Task: estimate the vdW-DF3-opt2 result for ZnGeSbAs (space group I2_12_12_1, no. 24).
Answer: volume 25.7 Å³ per atom

Task: estimate the r2SCAN+D3(BJ) result for Fr2TlAlF6 (space group Fm-3m, no. 225).
Answer: volume 18.8 Å³ per atom

Task: estimate the HSE result for carbon incorporated on the nitrogen sublattice (CN) (site 4 of 4) in Sc6GaN7 (space group C2/m, no. 12) (1-in-21 replacement).
Answer: theoretical widest gap near the Fermi level 0.871 eV and theoretical gap between filled and empty levels 0.000 eV

Task: estimate the LAK result for a neutral magnesium-on-lead antisite (MgPb) (next to 2 S and 4 Se) in MgPbSSe (space group P2/m, no. 10) (supercell size: 32 atoms, reference: pure elements) (remark: doubtful: it includes the strain energy of another functional's geometry).
Answer: formation energy -1.49 eV

Q: What does HSE give for a (11-20) slab of Hg2Zn3Se3Te2 (space group R3m, no. 160) (6.3 Å thin film)?
A: The electron affinity is 3.80 eV.

Task: estimate the N12 result for a free-standing 2D crystal of RhClI2.
Answer: theoretical widest gap near the Fermi level 1.189 eV and theoretical gap between filled and empty levels 1.189 eV

Task: estimate the r2SCAN+SOC result for tin incorporated on the scandium sublattice (SnSc) in AlB2-type scandium diboride (1-in-8 replacement).
Answer: substitution energy 4.94 eV

Q: What does r²SCAN give for silver incorporated on the titanium sublattice (AgTi) in Ti2MoSb (space group P4/mmm, no. 123) (1-in-16 replacement)?
A: The density of states within about 0.4 eV of the Fermi level is 0.655 states/eV per atom.